First-principles data

| compound | symmetry | method | resistivity at 300 K of a square wire 8 nm wide [μΩ cm] |
|---|---|---|---|
| orthorhombic Tm$_{3}$Os | Pnma | DFT-PBEsol | 134.8 |
| Sr2CuGeSi2 | Fmmm | DFT-PBEsol | 85.6 |
| Ti5Al2C3 | R-3m | DFT-PBEsol | 19.8 |
| marcasite-type NiAs$_{2}$ | - | DFT-PBEsol | 26.9 |
| tetragonal Nb$_{3}$Ge$_{2}$ | P4/mbm | DFT-PBEsol | 58.9 |
| hexagonal YMgIn | P$\bar{6}$2m | DFT-PBEsol | 49.5 |
| orthorhombic Sc$_{3}$Rh$_{2}$Ga$_{9}$ | Immm | DFT-PBEsol | 58.3 |
| orthorhombic Ti$_{5}$ON$_{4}$ | Immm | DFT-PBEsol | 26.5 |